{"formula": "chalcopyrite LiInSe2", "sg": "I-42d", "case": "neutral Se_Li center, cell size N_atoms = 32", "xc": "GGA-PBEsol", "remark": "doubtful", "net spin moment of the cell [μB]": 0.333, "largest spin moment on one atom [μB]": 0.108}
{"formula": "argutite (GeO2)", "case": "Fe_Ge center, Fe doping level: 12.5%", "xc": "GGA-PBEsol", "net spin moment of the cell [μB]": 2, "largest spin moment on one atom [μB]": 1.482}
{"formula": "In5AlP4As2", "sg": "P3m1", "case": "Sn_As center (next to 4 In), site fraction 1/8", "xc": "GGA-PBEsol", "remark": "doubtful: the moment doesn't fit the electron count, so bands are partly filled on this k-mesh", "net spin moment of the cell [μB]": 0.618, "largest spin moment on one atom [μB]": 0.132}
{"formula": "BN", "sg": "P-6m2", "case": "neutral V_N center (site 2 of 2), cell size N_atoms = 48", "xc": "LDA", "remark": "doubtful: the moment doesn't fit the electron count, so bands are partly filled on this k-mesh", "net spin moment of the cell [μB]": 0.775, "largest spin moment on one atom [μB]": 0.032}
{"formula": "Li4NF", "sg": "I41/a", "case": "O_N center, site fraction 1/8", "xc": "GGA-PBEsol", "remark": "doubtful", "net spin moment of the cell [μB]": 0.256, "largest spin moment on one atom [μB]": 0.002}
{"formula": "VSe2", "case": "Nb_V center in a sheet, in-plane strain ε_xx = ε_yy = +1.5%, 25% Nb", "xc": "GGA-PBEsol", "remark": "not the ground state; doubtful", "net spin moment of the cell [μB]": 1.232, "largest spin moment on one atom [μB]": 0.408}
{"formula": "GeBi2Te4", "case": "neutral Bi_Te center (6-fold site) in a sheet, supercell of 28 atoms at an in-plane biaxial strain of +1%", "xc": "PW91", "remark": "doubtful", "net spin moment of the cell [μB]": 0.991, "largest spin moment on one atom [μB]": 0.218}
{"formula": "Li4H3ZnN3", "sg": "Imm2", "case": "C_N center (site 1 of 2), C doping level: 16.7%", "xc": "PBE+D3(BJ)", "net spin moment of the cell [μB]": 1, "largest spin moment on one atom [μB]": 0.542}
{"formula": "scheelite-type ZrGeO4", "case": "neutral V_Zr center, cell size N_atoms = 24", "xc": "GGA-PBE", "remark": "doubtful", "net spin moment of the cell [μB]": 4, "largest spin moment on one atom [μB]": 0.444}
{"formula": "CoCl2", "case": "neutral Co_Cl center in a sheet, cell size N_atoms = 36", "xc": "GGA-PBE", "net spin moment of the cell [μB]": 36, "largest spin moment on one atom [μB]": 2.498}
{"formula": "Ta2O5", "sg": "Cmmm", "case": "N_O center (site 1 of 3), site fraction 1/20", "xc": "LDA", "net spin moment of the cell [μB]": 1, "largest spin moment on one atom [μB]": 0.472}
{"formula": "ordered Zr0.5Ti0.5S2", "sg": "P-3m1", "case": "vanadium incorporated on the Ti sublattice, site fraction 1/4", "xc": "HSE", "net spin moment of the cell [μB]": 1, "largest spin moment on one atom [μB]": 1.337}